crystal, symmetry, theory, result
FrK2Ag3Bi2, "R-3m, No. 166", r2SCAN+rVV10, distance between the nearest silver and bismuth atoms 2.79 Å; distance between the nearest potassium and bismuth atoms 3.63 Å; distance between the nearest francium and bismuth atoms 4.04 Å
Mg2Pd3Cu3, Pmmm, r²SCAN, colour parameter L* 84; a* (CIELAB colour) -1; yellowness (b*) 5; C* (CIELAB color) 5
Na2CuP2O7, P21/c, r2SCAN+U, onset of opposite-spin states below the top of the valence band 0.21 eV; energy of the other spin channel's band edge above the conduction band minimum 2.81 eV
Ca2Cu4GaGe3, "P-4m2, No. 115", r²SCAN, density of electronic states at εF 0.37 per eV per atom
TiNbO4, "I4_1md, No. 109", r2SCAN+U, "slope of Eg versus pressure -21.3 meV/GPa; theoretical V(dE_g/dV) 4.46 eV; theoretical hydrostatic deformation potential of the lowest direct gap (dE/d ln V) 4.40 eV; relative change in magnetic moment per unit volumetric strain, (dM/M)/(dV/V) 0.50; B 209 GPa"
KBSe3, Cc, r2SCAN+rVV10, electron DOS mass mde 3.5 m0; effective density of states in the conduction band at room temperature 1.6e+20 per cm³; ΔE to next CB 0.00 eV; hole effective mass mh* 1.1 m0; valence-band density-of-states effective mass 1.7 m0; effective density of states in the valence band at room temperature 5.6e+19 per cm³
AuSb2, "P-3m1, No. 164", r2SCAN+rVV10, colour parameter L* 95; a* (CIELAB colour) 0.00; yellowness (b*) 1; C* (CIELAB color) 1
C12H13NO8, P-1, r2SCAN+rVV10, "per-atom electron population of the occupied N(2p) states 3.9; nitrogen 2p band centre (filled states only, valence band top at zero) -6.82 eV"
CaIr2O6, "Pnma, No. 62", r²SCAN, bulk/shear modulus ratio 1.93; compressional wave velocity 5.69 km s⁻¹; S-wave velocity VS 3.15 km s⁻¹; mean sound speed 3.51 km s⁻¹; Debye temperature 461 K; glass limit of κ_lat 1.3 W m⁻¹ K⁻¹
Ti3TaMo, "C2/m, No. 12", r²SCAN, Ti 3d projected DOS at the Fermi level (states/eV per Ti atom) 1.14; Ta 5d projected DOS at the Fermi level (states/eV per Ta atom) 0.83; Mo 4d projected DOS at the Fermi level (states/eV per Mo atom) 0.62
MgRhPdCu, F-43m, r²SCAN, Rh 4d projected DOS at the Fermi level (states/eV per Rh atom) 1.70; Pd 4d projected DOS at the Fermi level (states/eV per Pd atom) 0.52; Cu 3d projected DOS at the Fermi level (states/eV per Cu atom) 0.43
ErCuSn, "P6_3/mmc, No. 194", r²SCAN, average QTAIM atomic volume of Er 16.9 Å^3; average QTAIM atomic volume of Cu 17.9 Å^3; average QTAIM atomic volume of Sn 28.6 Å^3
Tl2RhCl6, R-3, r2SCAN+rVV10, local magnetic moment on Tl 0.06 μ_B; local magnetic moment on Rh 0.37 μ_B; local magnetic moment on Cl 0.05 μ_B
Ba2PdZn6Al, R-3m, r²SCAN, reflection dip wavelength λ_dip 600 nm; reflectance at the local minimum of the reflection spectrum 57 %
2H-NbSe2, -, r2SCAN+rVV10, interband imaginary permittivity ε″ at 3 eV 8.3; interband imaginary permittivity ε″ at 5 eV 13
C14H20CoN18S2, "P-1, No. 2", r2SCAN+rVV10, incompressibility 14 GPa
C12H16N6O2, C2/c, r2SCAN+rVV10, E_above_hull 168 meV/atom; atomisation energy per atom 4.76 eV/atom; crystallographic density Dx 1.41 g/cc
CsTl2TaO4, "Imm2, No. 44", r²SCAN, Bader partial charge averaged over Cs sites 0.86 e; Bader partial charge averaged over Tl sites 0.70 e; Bader partial charge averaged over Ta sites 2.75 e; Bader partial charge averaged over O sites -1.25 e
Cu13Ge2, "P-1, No. 2", r²SCAN, C11 235 GPa; C12 105 GPa; C13 119 GPa; C22 247 GPa; C23 98.1 GPa; C33 229 GPa
ScRhInAl4, "P4/mmm, No. 123", r²SCAN, Re εr at 633 nm wavelength 5.5; imaginary part of the dielectric function at 633 nm 19
Sc4SnBiN, Cmcm, r²SCAN, magnetic polarization J 0.13 T; degree of spin polarisation at the Fermi energy 33 %
CaMgSi, "P4/nmm, No. 129", r2SCAN shifted to the HSE06 gap, ordinary refractive index at 589 nm 5.31; c-axis refractive index at 589 nm 5.66
Ru3Sn2S2, R-3m, r²SCAN, bare plasma frequency ωpl 1.52 eV; Fermi velocity vF (rms) 2.17 ×10⁵ m/s; interconnect figure of merit ρλ 49.1 ×10⁻¹⁶ Ω m²; minimum plasma energy ħω_p 0.96 eV; max. plasma freq. 1.74 eV; electrical resistivity times electron mean free path (ρ·λ) for transport along the best axis 38.1 ×10⁻¹⁶ Ω m²
CsLiF2, C2/c, HSE06, theoretical E_gap 8.6 eV